When the dissociation of IrHF₃ into IrHF₂ and F in the gas phase is calculated with PBE0-D3(BJ)//ωB97X-D3(BJ) (remark: not checked against measurements), the 0 K bond dissociation energy is 2.80 eV.
We ran CCSD(T)//ωB97X-D3(BJ) on the gas-phase dissociation (SiMeCl2)2 → CH3SiCl2SiCl2CH2 + H (parent molecule: 1,1,2,2-tetrachloro-1,2-dimethyldisilane) (remark: not checked against measurements) and found that its 0 K bond dissociation energy is 4.33 eV.
We ran ωB97M-V//ωB97X-D3(BJ) on the dissociation of RuOF into RuO and F in the gas phase (remark: not checked against measurements; a ground state's spin is unsure) and found that its 0 K bond dissociation energy is 4.80 eV.
When gas-phase VO(OH)₂ fragmentation yielding VO(OH) and OH is calculated with B2GP-PLYP-D3(BJ)//ωB97X-D3(BJ) (remark: not checked against measurements), the 0 K bond dissociation energy is 4.88 eV.
We ran CCSD(T)//ωB97X-D3(BJ) on the gas-phase dissociation CrO2HEt → Cr(O)HEt + O (remark: not checked against measurements; some of this molecule's thresholds have a large triples correction) and found that its 0 K bond dissociation energy is 5.79 eV.
When the gas-phase dissociation CuH(vtms) → CuH + SiMe3(vinyl) (vtms: vinyltrimethylsilane) is calculated with ωB97M-V//ωB97X-D3(BJ) (remark: not checked against measurements), the 0 K bond dissociation energy is 1.18 eV.
We ran r²SCAN-D4//ωB97X-D3(BJ) on the dissociation of RhCl(NH₂) into Rh(NH₂) and Cl in the gas phase (remark: not checked against measurements; a ground state's spin is unsure) and found that its 0 K bond dissociation energy is 3.59 eV.
When the gas-phase dissociation SiPh(OMe)3 → Si(OMe)3 + Ph is calculated with r²SCAN-D4//ωB97X-D3(BJ) (remark: not checked against measurements), the 0 K bond dissociation energy is 4.21 eV.
We ran CCSD(T)//ωB97X-D3(BJ) on gas-phase RuH₂(CO)₃ fragmentation yielding RuH₂(CO)₂ and CO (remark: not checked against measurements) and found that its 0 K bond dissociation energy is 1.55 eV.
When the dissociation of NbCl₄(NCO) into NbCl₃(NCO) and Cl in the gas phase is calculated with B2GP-PLYP-D3(BJ)//ωB97X-D3(BJ) (remark: not checked against measurements), the 0 K bond dissociation energy is 3.14 eV.
When the gas-phase dissociation Al(C5Me5) → Al + C5Me5 is calculated with PBE0-D3(BJ)//ωB97X-D3(BJ) (remark: not checked against measurements), the 0 K bond dissociation energy is 3.74 eV.
When the gas-phase dissociation PEt2 → PEt + C2H5 is calculated with CCSD(T)//ωB97X-D3(BJ) (remark: not checked against measurements), the 0 K bond dissociation energy is 2.76 eV.
When the gas-phase dissociation SiF2Br2 → SiFBr2 + F is calculated with PBE0-D3(BJ)//ωB97X-D3(BJ) (remark: not checked against measurements), the 0 K bond dissociation energy is 6.34 eV.
We ran B2GP-PLYP-D3(BJ)//ωB97X-D3(BJ) on the gas-phase dissociation Mo(allyl)(CO) → Mo(allyl) + CO (remark: not checked against measurements; a ground state's spin is unsure; spin-contaminated) and found that its 0 K bond dissociation energy is 1.78 eV.
We ran r²SCAN-D4//ωB97X-D3(BJ) on the gas-phase dissociation WCl5(NHMe2) → WCl4(NHMe2) + Cl (remark: not checked against measurements) and found that its 0 K bond dissociation energy is 2.93 eV.
We ran ωB97M-V//ωB97X-D3(BJ) on the gas-phase dissociation GaH3(PH3) → GaH2(PH3) + H (remark: not checked against measurements) and found that its 0 K bond dissociation energy is 3.44 eV.
We ran B2GP-PLYP-D3(BJ)//ωB97X-D3(BJ) on the gas-phase dissociation SbH(NHMe)2 → Sb(NHMe)2 + H (remark: not checked against measurements) and found that its 0 K bond dissociation energy is 2.66 eV.
We ran r²SCAN-D4//ωB97X-D3(BJ) on the dissociation of MoO₂ClBr into MoOClBr and O in the gas phase (remark: not checked against measurements) and found that its 0 K bond dissociation energy is 6.39 eV.
When the gas-phase dissociation Sb(OMe) → Sb + OCH3 is calculated with B2GP-PLYP-D3(BJ)//ωB97X-D3(BJ) (remark: not checked against measurements), the 0 K bond dissociation energy is 2.51 eV.
We ran ωB97M-V//ωB97X-D3(BJ) on the gas-phase dissociation HfCp → Hf + Cp (remark: not checked against measurements; an atom's spin-orbit lowering may be too small) and found that its 0 K bond dissociation energy is 4.20 eV.
When the dissociation of GeF₃Cl into GeF₃ and Cl in the gas phase is calculated with CCSD(T)//ωB97X-D3(BJ) (remark: not checked against measurements), the 0 K bond dissociation energy is 4.08 eV.
When gas-phase HfCl(NH₂)₃ fragmentation yielding HfCl(NH₂)₂ and NH₂ is calculated with CCSD(T)//ωB97X-D3(BJ) (remark: not checked against measurements), the 0 K bond dissociation energy is 4.59 eV.
We ran r²SCAN-D4//ωB97X-D3(BJ) on the gas-phase dissociation C6H5Cl → C6H4Cl (SMILES Clc1[c]cccc1) + H (parent molecule: chlorobenzene) (remark: not checked against measurements) and found that its 0 K bond dissociation energy is 4.64 eV.
We ran PBE0-D3(BJ)//ωB97X-D3(BJ) on the gas-phase dissociation Hf(SMe)4 → Hf(SMe)3 + SMe (remark: not checked against measurements) and found that its 0 K bond dissociation energy is 3.95 eV.
We ran r²SCAN-D4//ωB97X-D3(BJ) on the dissociation of Si₂H₃ into SiHSiH and H in the gas phase (parent molecule: disilenyl radical) (remark: not checked against measurements) and found that its 0 K bond dissociation energy is 2.26 eV.
When gas-phase Mo(CF₃)F₅ fragmentation yielding MoF₅ and CF₃ is calculated with PBE0-D3(BJ)//ωB97X-D3(BJ) (remark: not checked against measurements), the 0 K bond dissociation energy is 0.79 eV.
When gas-phase Y(SH)₃ fragmentation yielding Y(SH)₂ and SH is calculated with ωB97M-V//ωB97X-D3(BJ) (remark: not checked against measurements), the 0 K bond dissociation energy is 4.14 eV.
When the dissociation of C₂H₄ into C₂H₃ and H in the gas phase (parent molecule: ethylene) is calculated with ωB97M-V//ωB97X-D3(BJ) (remark: not checked against measurements), the 0 K bond dissociation energy is 4.70 eV.
We ran CCSD(T)//ωB97X-D3(BJ) on gas-phase Ni(C₂H₄)(CO) fragmentation yielding Ni(C₂H₄) and CO (remark: not checked against measurements; some of this molecule's thresholds have a large triples correction) and found that its 0 K bond dissociation energy is 2.07 eV.
When the dissociation of TaI₅ into TaI₄ and I in the gas phase is calculated with r²SCAN-D4//ωB97X-D3(BJ) (remark: not checked against measurements), the 0 K bond dissociation energy is 1.98 eV.
When the gas-phase dissociation BH(OtBu) → BH + OtBu is calculated with CCSD(T)//ωB97X-D3(BJ) (remark: not checked against measurements), the 0 K bond dissociation energy is 5.07 eV.
We ran r²SCAN-D4//ωB97X-D3(BJ) on gas-phase FeH₂(CO)₂ fragmentation yielding FeH₂(CO) and CO (remark: not checked against measurements; a ground state's spin is unsure) and found that its 0 K bond dissociation energy is 2.05 eV.